Simulation summary

We ran r2SCAN on Bi on Si's site next to a vacancy of Si in diamond cubic Si in Fd-3m (in its lowest form at each charge) (remark: the spin is unsure) and found that its P_min (q = -1, E_F at VBM), lowest principal value of the elastic dipole tensor P_ij (P > 0 for expansion) is -0.9 eV, its middle eigenvalue of the elastic dipole tensor, charge state -1, E_F at the valence band maximum (positive for lattice expansion) is -0.6 eV and its most positive principal value of the elastic dipole tensor for charge state -1, Fermi level pinned at the VBM (positive for an expansive defect) is -0.6 eV. When the reaction OH* + CF3COOH → O2CCF3* + H2O (surface group's replacement) on monoclinic HfO2(-111) with hydroxyl coverages of 2.3 OH/nm² (terminal) and 2.3 OH/nm² (bridging) (1.31 nm² supercell) is calculated with ωB97M-V//r2SCAN+rVV10 (remark: not checked against measurements; a barrierless path may exist; a higher saddle may lie on the way; the saddle covers only a later part of the step; the saddle covers only part of the step; the saddle may be that of another motion), the reverse activation energy from the adsorbed products is 0.31 eV. When the band of the O-H stretch of weakly hydrogen-bonded OH bonded to Ga and In (one mode per cell) at the reacting site after the step O-SiH2(NEt2)* + H2O → O-SiH2(OH)* + HNEt2 (earlier: SiH2(NEt2)2 binds at O-H and loses NEt2 as HNEt2) on amorphous InGaZnO4 surface model (OH coverage = 6.9 nm⁻²) (1.2 nm² surface cell) is calculated with rev-vdW-DF2 (remark: not checked against measurements; one small patch, and a learned potential made the glass; the product may have lower forms), the surface-normal component of the infrared intensity per cell is 35 km/mol. We ran collision-limit rate theory on ωB97M-V//ωB97X-D3(BJ) on Mo(NH2)2Cl2 + NH3 → Mo(NH2)3Cl + HCl (gas-phase protonolysis) (remark: this method missed its lab check on rates; no saddle was found, and the real rate may be far lower; the pair may be trapped as a complex) and found that its common logarithm of an upper bound on the high-pressure-limit reaction probability per collision at 100 °C is -10.4, its common logarithm of an upper bound on the high-pressure-limit reaction probability per collision at 200 °C is -8.2, its common logarithm of an upper bound on the high-pressure-limit reaction probability per collision at 300 °C is -6.8 and its common logarithm of an upper bound on the high-pressure-limit reaction probability per collision at 400 °C is -5.8. We ran r2SCAN on an O atom (bonded to 2 Ga and 2 Zn; 2.74 Å from the defect) at an O vacancy holding two H (charge 0; as two H on metals; the missing O was bonded to 2 Ga and 1 Zn; nearest metals Ga at 1.8 Å, Ga at 2.1 Å, Zn at 2.1 Å, Ga at 3.5 Å and Zn at 3.7 Å) in a-Ga-Zn-O (cation ratio Ga:Zn = 1:1) (remark: such values missed their lab check; a learned potential made the glass) and found that its ¹⁷O quadrupolar coupling constant C_Q is 2.63 MHz and its η (EFG) is 0.15. We ran r2SCAN with semicore states on an O atom (bonded to 2 In and 2 Zn at 2.00 to 2.22 Å) (the higher in coupling of 2 such) in a-In-Zn-O (cation ratio In:Zn = 1:2) (melt-quench model no. 7, without defects) (remark: such values missed their lab check; a learned potential made the glass) and found that its ¹⁷O quadrupolar coupling constant C_Q is 2.63 MHz. When the aqueous cleavage of the Si-C bond of Si(OH)F2-CH3 (a cluster model of a low-k organosilicate) by OH⁻ with N(CH3)4⁺ (3 further explicit waters, etchant at 1 mol/L, its parts already together, associative path) is calculated with ωB97M-V/C-PCM//B3LYP-D4 (remark: this method missed its lab check), the ΔG_RC relative to isolated reactants (T = 25 °C) is -37.6 kJ/mol, the Gibbs free energy of the first transition state (Si-O bond formation and 2 H transfers) relative to the separated reactants at 25 °C is 18.5 kJ/mol, the Gibbs free energy of the intermediate (adduct) relative to the separated reactants at 25 °C is -44.9 kJ/mol, the ΔG_TS2 relative to the free reactants (Si-C breaking with H transfer, T = 25 °C) is 100.7 kJ/mol and the relative Gibbs energy of the post-reaction complex (25 °C, separated reactants as zero) is -143.0 kJ/mol. When an O atom (bonded to 3 Ga at 1.89 to 2.02 Å) in a-In-Ga-O (cation ratio In:Ga = 1:5) (melt-quench model no. 8, without defects) is calculated with r2SCAN with semicore states (remark: such values missed their lab check; a learned potential made the glass), the ¹⁷O quadrupolar coupling constant C_Q is 4.91 MHz.